copper at the coincidence-lattice interface between Ru(0001) and the O-terminated (0001) face of α-quartz SiO$_{2}$, one solute atom per 0.82 nm², with SiO$_{2}$ strained -0.9% and -0.9% to fit a 13:4 surface-cell match at 13.9° rotation by DFT-r2SCAN (remark: this method missed its lab check; an idealized interface, with no sites tried inside the SiO2; the fracture surfaces are metastable; the bare oxygen-rich face may have a lower form) => Rice-Wang change in the work of separation per solute atom (negative if embrittling) (solute on the Ru fracture surface) -0.02 eV, change in the work of separation per area (solute on the Ru fracture surface) 0.00 J/m²
α-Si$_{3}$N$_{4}$ (P31c), Ge replacing Si, 6c Wyckoff site, 4 N neighbors, mean distance 1.74 Å by DFT-HSE06 (remark: the host's gap may be too narrow) => transition level above valence band (0/-2) 5.02 eV, transition level below conduction band (0/-2) 1.11 eV
the gas-phase ion-pair formation e⁻ + SiH3(SiMe3) → SiH3⁻ + SiMe3⁺ + e⁻ by ωB97M-V//ωB97X-D3(BJ) (remark: not checked against measurements) => thermochemical threshold energy at 0 K 8.01 eV
reduced-density amorphous InGaZnO$_{4}$ (ρ = 5.24 g cm⁻³), O atom (bonded to 1 In and 2 Ga at 1.81 to 2.08 Å), pristine, quenched model 6 by DFT-r2SCAN (remark: such values missed their lab check; a learned potential made the glass) => quadrupole coupling C_Q of ¹⁷O 5.11 MHz, field-gradient asymmetry η 0.22
clean (0001) surface of cobalt in comparison with amorphous SiO$_{2}$ bearing 4.1 OH per square nanometer, initial uptake of bis(cyclopentadienyl)cobalt after the inhibitor (dimethylamino)trimethylsilane (100 Pa; a full layer wherever it stays), at 10 Pa precursor by transition-state theory on optB88-vdW//r2SCAN+rVV10 (no better than guessing on published processes) (remark: r2SCAN+rVV10 missed its lab check on sticking probabilities; first steps on ideal surfaces, not a film's selectivity; one patch of a glass that a learned potential made; the slab has a lower form; this approach missed its lab check on selectivity; uptake on Co(0001) may be too high; uptake on SiO2 is rough) => log10 of the uptake rate on Co(0001) over that on SiO2 (150 °C) 30.9, log10 of the uptake rate on Co(0001) over that on SiO2 (250 °C) 26.1
gaseous AuCl(PH3), name: chloro(phosphine)gold by binary-encounter-Bethe (BEB) theory on Hartree-Fock orbitals with an ωB97M-V threshold (remark: not checked against measurements; Hartree-Fock's electronic state may differ from DFT's) => electron-impact ionization rate coefficient (Maxwellian electrons, kT = 2 eV) 4.5e-16 m³/s, electron-impact ionization rate coefficient (Maxwellian electrons, kT = 3 eV) 3.4e-15 m³/s, electron-impact ionization rate coefficient (Maxwellian electrons, kT = 5 eV) 2.1e-14 m³/s, electron-impact ionization rate coefficient (Maxwellian electrons, kT = 10 eV) 1e-13 m³/s
gas-phase reaction MoCp(allyl)(CO)2 + H2 → MoCpH(CO)2 + propene by ωB97M-V//PBE0-D3(BJ) (remark: not checked against measurements; oxidative addition wasn't searched) => activation enthalpy at 298 K (one step, from separated reactants) 214.1 kJ/mol, Gibbs energy of activation at 298 K and 1 bar (one step, from separated reactants) 246 kJ/mol, Gibbs energy of activation at 500 K and 1 bar (one step, from separated reactants) 269 kJ/mol, Gibbs energy of activation at 700 K and 1 bar (one step, from separated reactants) 293 kJ/mol
NEt3 adsorbed on amorphous SiO2 with 4.1 OH per nm², coverage 0.69 per nm², reacted: C6H16N (with H from the surface, unbound) by r2SCAN+rVV10 (remark: this method missed its lab check; one small patch, and a learned potential made the glass; the surface is metastable, as it has a lower form; other products may be lower) => reactive adsorption energy from the gas (negative if exothermic) -1.52 eV
e + La(SH)$_{2}$ → SH + La(SH)+ + 2e (dissociative ionization, gas phase) by CCSD(T)//ωB97X-D3(BJ) (remark: not checked against measurements) => thermochemical threshold energy at 0 K 9.43 eV
bare W(110) slab, reaction [C6H13S]* + HfCl4 → Cl* + [C6H13S]HfCl3 at a full inhibitor layer of hexanethiol (bound by HexSH → C6H13S* + ½ H2; 6.1 per nm²), surface cell area 1.48 nm² by r2SCAN+rVV10 (remark: an unconfirmed saddle) => reacting Hf-S distance at the transition state 2.72 Å, reacting Hf-Cl distance at the transition state 3.89 Å, reacting Cl-W distance at the transition state 3.47 Å, reacting S-W distance at the transition state 2.55 Å
substrate-free ultrathin HfO$_{2}$ film (polar orthorhombic Pmn21 parent phase, (011) orientation, 5 cation layers), indexed on a 3.4 × 5.1 × 3.8 Å cell, with 1 × (OH⁻ added on the positive face and H⁺ added on the negative face) per 43 Å² cell, faces named by its polarization as cut by r2SCAN+rVV10 (remark: not checked against measurements; the film left that phase as it relaxed, and what it became depends on the search) => spacing between cation layers 1 and 2 (counted from the polarization's positive face) 3.105 Å, spacing between cation layers 2 and 3 (counted from the polarization's positive face) 2.982 Å, spacing between cation layers 3 and 4 (counted from the polarization's positive face) 2.986 Å, spacing between cation layers 4 and 5 (counted from the polarization's positive face) 2.979 Å
single Co adatom on monolayer MoTe$_{2}$ by r2SCAN+rVV10 => distance to the nearest Te atom (at the easiest hop's saddle) 2.58 Å, height above the clean surface's outermost atom (at the easiest hop's saddle) 1.86 Å, Bader charge (at the easiest hop's saddle) 0.21 e, magnitude of its Hirshfeld spin moment (at the easiest hop's saddle) 2.36 μB